Computed values

r²SCAN predicts that the (110) surface of Rb2Cu2HfTe4 (space group C2/m) (11.9 Å film) has a conduction band minimum below the vacuum level of 3.5 eV. HSE predicts that the (100) surface of Cd2HgS2Se (space group Cmc21) (18.9 Å film) has a conduction band minimum below the vacuum level of 4.5 eV. HSE gives the rhombohedral BaBiO3 (10-10) surface (3.6 Å film) (remark: doubtful: this k-mesh is coarse for a metal) a conduction band minimum below the vacuum level of 3.5 eV. r²SCAN predicts that the CsO (110) surface (space group Cmce) (13.3 Å film) has a conduction band minimum below the vacuum level of 0.5 eV.